Task: estimate the r2SCAN shifted to the HSE06 gap result for LaAcO2Se (space group I4mm, No. 107).
Answer: long-wavelength limit of the optical refractive index n_∞ 2.28, ε_inf 5.19, RI at 589 nm 2.38, static electronic birefringence 0.085, refractive-index anisotropy at 589 nm 0.113 and Abbe number 17

Task: estimate the DFT (r2SCAN) result for the palladium bismuth phosphide Pd8Bi2P (space group Immm, No. 71).
Answer: volume-normalised absorption cross-section of a small spherical particle in water over 400–700 nm 19 μm²/μm³ and volume-normalised absorption cross-section of a small spherical particle in water over 700–1350 nm 5.1 μm²/μm³

Task: estimate the r2SCAN+rVV10 result for C17H14CoN2O4 (space group P-1, No. 2).
Answer: shortest H–C distance 1.08 Å, shortest C–O distance 1.26 Å, shortest N–C distance 1.33 Å, C–C nearest-neighbor distance 1.36 Å and shortest N–Co distance 2.07 Å

Task: estimate the r2SCAN shifted to the HSE06 gap result for NASICON-type KZr2(AsO4)3.
Answer: threshold energy for direct absorption of 1 per micrometer 6.55 eV, theoretical offset of the absorption onset above the band gap 0.27 eV, threshold energy for direct absorption of 10 per micrometer 6.80 eV, direct-transition absorption coefficient α(589 nm) 0.00 per μm and ideal solar cell efficiency for a 0.5 μm thick absorber with direct absorption only 0.0 %

Q: What does DFT (r2SCAN) give for Zr5TiRh6 intermetallic (space group C2/m, No. 12)?
A: The electronic density of states at the Fermi level N(E_F) is 0.42 per eV per atom.

Task: estimate the DFT (r2SCAN) result for the magnesium zinc iridium oxide MgZn2IrO6 (space group R3, No. 146).
Answer: conduction-band effective mass parallel to the ab plane 1.5 m0 and electron effective mass along the c axis 1.6 m0

Q: What does DFT (r2SCAN) give for the silver niobium molybdenum oxide AgNbMoO6 (space group P-31c, No. 163)?
A: The VB1–VB2 splitting is 0.21 eV.

Task: estimate the r2SCAN+rVV10 result for the indium hafnium sulfide InHf4S8 (space group R-3m, No. 166).
Answer: theoretical energy band gap 0.0 eV

Task: estimate the r2SCAN+rVV10 shifted to the HSE06 gap result for the radium thorium phosphide RaThP2 (space group R-3m, No. 166).
Answer: theoretical offset of the absorption onset above the band gap 0.16 eV, threshold energy for direct absorption of 10 per micrometer 1.24 eV, direct-transition absorption coefficient α(589 nm) 18 per μm and ideal solar cell efficiency for a 0.5 μm thick absorber with direct absorption only 24.3 %

Task: estimate the DFT (r2SCAN) result for Zr2PdCu3Al2 intermetallic (space group P3m1, No. 156).
Answer: mean ε2 over 800–2500 nm (interband only, no Drude term) 28

Task: estimate the DFT (r2SCAN) result for the potassium iridium beryllium hydride KIrBeH6 (space group P312, No. 149).
Answer: VB1–VB2 splitting 0.00 eV

Task: estimate the DFT (r2SCAN) result for TaNb2W5 (space group I4/mmm).
Answer: elastic constant C11 396 GPa, elastic constant C12 223 GPa, elastic constant C13 180 GPa, elastic constant C33 441 GPa, elastic constant C44 88.8 GPa and elastic constant C66 130 GPa

Task: estimate the DFT (r2SCAN) result for Bi2In3O8 (space group C2/m).
Answer: average volume per atom 15 Å3/atom

Task: estimate the r2SCAN + SOC result for LiScW2O8 (lithium scandium double tungstate) (space group C2/c, No. 15).
Answer: r2SCAN+SOC band gap 3.81 eV

Task: estimate the DFT (r2SCAN) result for VRh2 intermetallic (space group Pnma, No. 62).
Answer: worst-axis ρ_0λ 19.0 ×10⁻¹⁶ Ω m²

Q: What does r2SCAN+rVV10 give for the radium phosphide RaP3 (space group C2/m, No. 12)?
A: The formation energy relative to the convex hull is 0.0 meV atom⁻¹, the cohesive energy E_c is 3.86 eV per atom, the theoretical density is 5.08 g/cm^3 and the ΔH_f (incl. SOC) is -0.785 eV per atom.